Simulation summary

Crystal, Symmetry, System, Method, Remark, Substitution energy [eV]
B2 TiRu, #221, "substitutional Be impurity at the Ru site, sublattice concentration 1/16", r2SCAN meta-GGA, doubtful: it includes the strain energy of another functional's geometry, 1.61
Ag3Zn2Al6, #166, "substitutional Sn impurity at the Al site (next to 9 Al and 3 Zn), sublattice concentration 1/24", r2SCAN+D3(BJ)-ATM, doubtful: it includes the strain energy of another functional's geometry, 0.89
InGaPSb, P3m1, "Te substituting for Sb, 1 in 9", AM05, doubtful: it includes the strain energy of another functional's geometry, 0.04
stannite-type Cu2HgSnTe4, -, "substitutional Ni impurity at the Hg site, sublattice concentration 1/4", r2SCAN+rVV10, doubtful, 0.39
Fe2Si, #164, "substitutional Al impurity at the Fe site (next to 3 Fe and 5 Si), sublattice concentration 1/24", DFT (PBEsol), -, 1.22
CsHF, C2/m, "O substituting for F, 1 in 8", r2SCAN meta-GGA, -, 2.90
Ag2Cr2O7, #12, "substitutional Nb impurity at the Cr site, sublattice concentration 1/6", HSE06 hybrid DFT, doubtful: it includes the strain energy of another functional's geometry, -2.17
CsCu3S2, #164, "substitutional Cl impurity at the S site, sublattice concentration 1/12", PET-OMat-S (machine-learned potential), -, 0.67
Al6C3N2, #166, "substitutional As impurity at the Al site (next to 3 C), sublattice concentration 1/18", TM, doubtful: it includes the strain energy of another functional's geometry, 3.12
NbRhNi4, F-43m, "Hf substituting for Nb, 1 in 4", DFT (PBEsol), -, -0.83
Ba2Ag4Ga3Al, #21, "substitutional Cd impurity at the Ag site (site 1 of 3), sublattice concentration 1/12", HSE06 hybrid DFT, "doubtful: the cells may differ in a second way, such as a distortion that only some of them made, so their differences needn't come from the stated change", -0.28
AgCuZnSnTe4, #82, "substitutional Au impurity at the Zn site, sublattice concentration 1/5", r2SCAN+SOC, doubtful: it includes the strain energy of another functional's geometry, 1.00
BaSn2O3, Pca21, "N substituting for O (site 2 of 3), 1 in 12", PBEsol+D3(BJ), doubtful: it includes the strain energy of another functional's geometry, 3.94
CoSn2, #140, "substitutional Hf impurity at the Co site, sublattice concentration 1/8", revTPSS, doubtful: it includes the strain energy of another functional's geometry, 0.40
Ba2AuSn3, #69, "substitutional Pt impurity at the Au site, sublattice concentration 1/4", optB88-vdW, -, -0.20
Hf6PtSe2, #157, "substitutional S impurity at the Se site, sublattice concentration 1/12", r2SCAN meta-GGA, -, -0.27
Ag3PSe4, #31, "substitutional Bi impurity at the Ag site (site 2 of 2), sublattice concentration 1/12", r2SCAN meta-GGA, -, 0.64
MgAl2Se4, -, "substitutional Cd impurity at the Al site in a sheet, sublattice concentration 1/8", DFT-LDA, doubtful: it includes the strain energy of another functional's geometry, 1.53
MgNbGa2, #123, "substitutional Al impurity at the Mg site, sublattice concentration 1/8", DFT (PBEsol), -, -0.15
SrCu2O2, #141, "substitutional Zn impurity at the Cu site, sublattice concentration 1/12", optPBE-vdW, doubtful: it includes the strain energy of another functional's geometry, 0.66
BaRhF6, #166, "substitutional O impurity at the F site, sublattice concentration 1/18", r2SCAN meta-GGA, doubtful: the reference from which the result counts may be unsound, 1.67
L12 TaCo3, -, "substitutional Sn impurity at the Co site, sublattice concentration 1/24", HSE06 hybrid DFT, doubtful: it includes the strain energy of another functional's geometry, 0.66
AlN, -, "substitutional Nb impurity at the Al site, sublattice concentration 1/24", HSE06 hybrid DFT, doubtful: it includes the strain energy of another functional's geometry, 3.81
La4NiGa3, #25, "substitutional Y impurity at the La site (9-fold site), sublattice concentration 1/16", HSE06 hybrid DFT, -, -0.19